DFT results

| formula | symmetry | system | theory | remark | result |
|---|---|---|---|---|---|
| La₄CoBi₂ | I4/mmm, No. 139 | - | linear response in r2SCAN | - | λe-ph 0.64 |
| Hf₅CrSb₂ | I4/mcm, No. 140 | - | r²SCAN | - | width of the spectral range with hyperbolic behavior 0.00 eV; chroma C* 2; CIELAB L* 75; CIELAB red–green component 2; CIELAB yellow-blue coordinate b* 0.0; lowest plasma energy Ep over electric-field directions 1.57 eV |
| Ti₂VGe₂ | P4/mbm, No. 127 | - | r²SCAN | - | volume 15 Å3/atom |
| Fe₃Al₂Si₄ | Cmcm, No. 63 | (150) surface plane, treated as non-magnetic | r²SCAN | - | specific surface energy 2.0 J m-2 |
| LaGaTe₂ | P2₁/m, No. 11 | - | HSE | - | computed band-gap energy 1.6 eV |
| DyCrTeO6 | P-31c | - | r2SCAN+DMFT at 600 K with no U on the anions | 4f levels left out | DMFT absorption onset (α = 5 μm⁻¹) in the insulating state 3.7 eV; DMFT-calculated solar absorptivity of the insulator at a film thickness of 200 nm 11 %; α(633 nm) from DMFT 0.0 per μm; 633 nm optical reflectivity within DMFT 14 %; computed paramagnetic bandgap Eg in the dynamical mean-field theory optics calculation 2.3 eV |
| zinc-blende MgS | - | - | DD-r2SCANH | - | computed band-gap energy 5.7 eV |
| Cd₂Sn₂AsP₃ | C2, No. 5 | - | HSE | - | computed band-gap energy 0.9 eV |
| LiCa3Ga3 | C2/m | (001) surface | r²SCAN | - | specific surface energy 0.7 J m-2 |
| CuSb3 | R-3m | (10-14) surface | r2SCAN+rVV10 | - | specific surface energy 0.5 J m-2 |
| Sc4BiS2 | Cmcm | - | Eliashberg theory (on r2SCAN's linear response, with PBEsol's spin-orbit correction) | - | Sommerfeld coefficient γ (r2SCAN, SOC-corrected where applicable) 7.74 mJ/(mol K²); Tc (anisotropic Eliashberg, r2SCAN, any SOC correction included) 0.0 K; λe-ph 0.28; r2SCAN-based isotropic Migdal–Eliashberg critical temperature corrected for spin-orbit interaction where applicable 0.0 K; product λ⟨ω²⟩ of EPC constant and mean square phonon frequency in r2SCAN, with any SOC correction 127 meV²; logarithmic average phonon frequency ω_log in r2SCAN, including any spin-orbit correction 15.8 meV |
| B2 MgPd | - | (211) surface plane | r²SCAN | - | specific surface energy 1.4 J m-2 |
| Ag₂HfF₇ | C2/c, No. 15 | - | HSE | - | computed band-gap energy 0.8 eV |
| Sc₄S₃ | R3̄m, No. 166 | - | r²SCAN | - | r2SCAN resistivity of a square wire of width 8 nm at room temperature, including any spin-orbit correction 124.9 uOhm cm; electron transport relaxation time τtr at room temperature (Drude model, r2SCAN, incl. any SOC correction) 14.5 fs; phonon-limited resistivity at 77 K from the Ziman formula (r2SCAN, including any spin-orbit correction) 13.11 uOhm cm; ωp (r2SCAN + SOC correction, if any) 1.88 eV; d ln ρe-ph/dT at room temperature (r2SCAN, SOC-corrected where applicable) 0.374 % per K; resistivity anisotropy ρ_max/ρ_min 1.26 |
| Hf₂ZrGe₂ | P4/mbm, No. 127 | - | r²SCAN | - | B0 137 GPa |
| HfTi₂N₃ | Immm, No. 71 | - | GGA-PBEsol | - | B0 286 GPa |
| TmPt₇Sn₂ | I4/mmm, No. 139 | - | r²SCAN | - | G-modulus 53 GPa; Young's modulus 146 GPa |
| Hf4N3 | C2/m | - | r²SCAN | - | volume 13 Å3/atom |
| WMo | Cmmm, No. 65 | - | the bands' velocities (r2SCAN, with PBEsol's spin-orbit correction) | - | Drude plasma frequency calculated with r2SCAN 7.58 eV |
| BaMgZn₂ | Pnma, No. 62 | - | r2SCAN with the coupling to phonons | - | linear specific heat coefficient at the r2SCAN level 6.84 mJ/(mol K²) |
| HfV₂Ga₄ | I4/mmm, No. 139 | - | r²SCAN | - | formation energy per atom -0.4 eV per atom |
| InAl₃N₄ | Cm, No. 8 | - | Boltzmann equation in r2SCAN | - | wave-like tunneling fraction of the lattice thermal conductivity at room temperature from the Boltzmann transport equation with r2SCAN 0.00 %; ratio of maximum to minimum directional lattice thermal conductivity at room temperature from the Boltzmann transport equation with the r2SCAN functional 1.58; lattice thermal conductivity along the least conductive direction at room temperature (BTE, r2SCAN) 69.33 W/mK; mean relative phonon linewidth at room temperature (r2SCAN) 0.3 %; average lattice thermal conductivity at room temperature from the Boltzmann transport equation with r2SCAN 85.35 W/mK |
| LiNiRhF6 | P42nm | - | r2SCAN+U | - | site magnetic moment (max.) 1.75 μB; magnetization 0.00 T; energy of the lowest non-ferromagnetic order relative to the ferromagnetic state -2 meV per magnetic atom |
| Th₃Au | Cmcm, No. 63 | - | the Boltzmann equation for a metal (r2SCAN, scaled by Ziman's formula, with PBEsol's spin-orbit correction) | - | phonon-limited resistivity at 77 K from the Ziman formula (r2SCAN, including any spin-orbit correction) 14.22 uOhm cm |